First-principles data

According to SevenNet-l3i5 (machine-learned potential), Co4Pd3Ni3 [P3m1] (-2% uniaxial strain along [11-20]) has a total energy per atom referenced to zero strain of 3.363 meV per atom and an applied uniaxial stress (σ > 0 for tension) of -4.524 GPa.
According to CHGNet 0.3.0 (machine-learned potential), ordered Rb$_{0.5}$K$_{0.5}$CO [#63] (+1.5% uniaxial strain along [010]) has a total energy per atom referenced to zero strain of 0.730 meV per atom and an applied uniaxial stress (σ > 0 for tension) of 0.847 GPa.
At the EAM (force field) level, TaCo2 [Fd-3m] (+1.5% biaxial strain in the (001) plane, other dimensions held) shows a total energy per atom referenced to zero strain of 7.445 meV per atom and an average in-plane stress (tensile positive) of 5.909 GPa.
According to PET-OMat-S (machine-learned potential), TaMo$_2$B$_2$ [#127] (+2.4% biaxial strain in the (001) plane) has a total energy per atom referenced to zero strain of 19.59 meV per atom and an average in-plane stress (tensile positive) of 10.43 GPa.
According to PET-OMat-S (machine-learned potential), Fe$_3$Co$_2$Ni$_7$ [#5] (+2% biaxial strain in the (001) plane) has a total energy per atom referenced to zero strain of 10.42 meV per atom and an average in-plane stress (tensile positive) of 7.296 GPa.
At the PET-MAD-S 1.6 (machine-learned potential) level, SrCaY4O8 [F-43m] (-2.4% biaxial strain in the (001) plane) shows a total energy per atom referenced to zero strain of 8.218 meV per atom and an average in-plane stress (tensile positive) of -3.365 GPa.
At the PET-OMat-S+D3(BJ) (machine-learned potential) level, C$_6$Cl$_2$N$_2$S$_4$ [#14] (+2.4% biaxial strain in the (001) plane, other dimensions held) shows a total energy per atom referenced to zero strain of 1.282 meV per atom and an average in-plane stress (tensile positive) of 0.470 GPa.
At the HSEsol level, ordered Cd$_{0.2}$Hg$_{0.8}$Se$_{0.6}$S$_{0.2}$Te$_{0.2}$ [#20] (+1% biaxial strain in the (010) plane) shows a total energy per atom referenced to zero strain of 0.818 meV per atom and an average in-plane stress (tensile positive) of 0.457 GPa.
At the MACE-MPA-0 (machine-learned potential) level, Ta$_7$Ni [#229] (+2.25% biaxial strain in the (110) plane) shows a total energy per atom referenced to zero strain of 12.44 meV per atom and an average in-plane stress (tensile positive) of 4.937 GPa.
At the SevenNet-0 (machine-learned potential) level, Ba$_2$WCuO$_6$ [#139] (+2% biaxial strain in the (001) plane) shows a total energy per atom referenced to zero strain of 5.617 meV per atom and an average in-plane stress (tensile positive) of 2.709 GPa.
According to SevenNet-l3i5 (machine-learned potential), TaNb6Co6 [R-3m] (-0.75% biaxial strain in the (10-10) plane) has a total energy per atom referenced to zero strain of 1.312 meV per atom and an average in-plane stress (tensile positive) of -1.949 GPa.
At the DFT (r2SCAN) level, ordered GaTe$_{0.5}$Se$_{0.5}$ [#46] (+3% biaxial strain in the (001) plane, other dimensions held) shows a total energy per atom referenced to zero strain of 13.19 meV per atom and an average in-plane stress (tensile positive) of 1.904 GPa.
According to GFN1-xTB (tight binding), Pb$_7$STe$_6$ [#12] (+1% biaxial strain in the (001) plane) has a total energy per atom referenced to zero strain of 2.259 meV per atom and an average in-plane stress (tensile positive) of 1.253 GPa.
At the PET-OMAD-S (machine-learned potential) level, Pb5HgSe6 [C2/m] (-0.75% biaxial strain in the (001) plane) shows a total energy per atom referenced to zero strain of 0.472 meV per atom and an average in-plane stress (tensile positive) of -0.371 GPa.
At the r2SCAN+D3(BJ) level, Sb$_8$S$_9$ [#166] (-1.6% uniaxial strain along [1-100]) shows a total energy per atom referenced to zero strain of 1.263 meV per atom and an applied uniaxial stress (σ > 0 for tension) of -1.082 GPa.
At the MACE-MPA-0 (machine-learned potential) level, CoPd$_2$NiSi$_4$ [#6] (-3% biaxial strain in the (001) plane) shows a total energy per atom referenced to zero strain of 23.34 meV per atom and an average in-plane stress (tensile positive) of -9.671 GPa.
According to DFT (r2SCAN), PtZn8 [I4/mmm] (-1% biaxial strain in the (001) plane) (remark: doubtful) has a total energy per atom referenced to zero strain of 1.330 meV per atom.
At the DFT (r2SCAN) level, Ag$_3$InP$_2$O$_8$ [#12] (-1.5% biaxial strain in the (001) plane) shows a total energy per atom referenced to zero strain of 1.815 meV per atom and an average in-plane stress (tensile positive) of -1.479 GPa.
According to r2SCAN+D3(BJ), C$_4$H$_{10}$Cl$_2$N$_{10}$Zn [#15] (+3.6% biaxial strain in the (001) plane, other dimensions held) has a total energy per atom referenced to zero strain of 2.218 meV per atom and an average in-plane stress (tensile positive) of 0.812 GPa.
At the r2SCAN+D3(BJ) level, PF3 [Ama2] (+1.5% biaxial strain in the (100) plane, other dimensions held) shows a total energy per atom referenced to zero strain of -0.625 meV per atom and an average in-plane stress (tensile positive) of 0.323 GPa.
According to SevenNet-l3i5 (machine-learned potential), MgBeMn2Te4 [Cm] (+4.5% uniaxial strain along [010], other dimensions held) (remark: doubtful) has a total energy per atom referenced to zero strain of 10.12 meV per atom and an applied uniaxial stress (σ > 0 for tension) of 2.313 GPa.
According to hybrid DFT (HSE06), Mn$_3$Sn [#225] (-4.5% uniaxial strain along [001], other dimensions held) (remark: not the ground state; doubtful) has a total energy per atom referenced to zero strain of 7.444 meV per atom and an applied uniaxial stress (σ > 0 for tension) of -3.245 GPa.
At the DFT (r2SCAN) level, CsK$_2$AsO$_4$ [#121] (+1% uniaxial strain along [110], other dimensions held) shows a total energy per atom referenced to zero strain of 0.145 meV per atom and an applied uniaxial stress (σ > 0 for tension) of 0.501 GPa.
At the MACE-MPA-0 (machine-learned potential) level, PuAl3 [R-3m] (+3.6% uniaxial strain along [11-20], other dimensions held) (remark: not the ground state) shows a total energy per atom referenced to zero strain of 8.491 meV per atom and an applied uniaxial stress (σ > 0 for tension) of 3.675 GPa.
At the DFT (PBEsol) level, scheelite-type calcium molybdate (+6.75% shear strain between [110] and [001]) shows a total energy per atom referenced to zero strain of 5.980 meV per atom and a tangential stress of 2.188 GPa.
At the rev-vdW-DF2 level, WMo$_2$S$_2$Se$_4$ [#8] (-1.2% biaxial strain in the (001) plane) shows a total energy per atom referenced to zero strain of 2.363 meV per atom and an average in-plane stress (tensile positive) of -1.509 GPa.
At the PET-OMat-S (machine-learned potential) level, PrVOSe$_2$ [#12] (-1% biaxial strain in the (001) plane) shows a total energy per atom referenced to zero strain of 2.096 meV per atom and an average in-plane stress (tensile positive) of -1.736 GPa.
According to DFT-LDA, bunsenite (nickel oxide) (+1.6% biaxial strain in the (001) plane) (remark: not the ground state; doubtful) has a total energy per atom referenced to zero strain of 5.101 meV per atom and an average in-plane stress (tensile positive) of 5.973 GPa.
According to spline MEAM (force field), molybdenum [#229] (-2.25% biaxial strain in the (111) plane) has a total energy per atom referenced to zero strain of 19.42 meV per atom and an average in-plane stress (tensile positive) of -8.898 GPa.
According to PET-OMAD-S (machine-learned potential), m-hafnium oxide (-1.5% biaxial strain in the (001) plane) has a total energy per atom referenced to zero strain of 6.863 meV per atom and an average in-plane stress (tensile positive) of -6.317 GPa.
According to DFT-LDA, Ga$_4$NP$_3$ [#156] (+2% uniaxial strain along [1-100]) has a total energy per atom referenced to zero strain of 2.716 meV per atom and an applied uniaxial stress (σ > 0 for tension) of 2.533 GPa.
At the DFT (PBEsol) level, In4Al2Sb3As3 [P-4m2] (-2.4% biaxial strain in the (001) plane) shows a total energy per atom referenced to zero strain of 8.157 meV per atom and an average in-plane stress (tensile positive) of -1.892 GPa.